1. monoclinic Ca2ZnIrO6 [C2/m, monoclinic]: r²SCAN and HSE06 maximum polar LO phonon wavenumber 765 cm^-1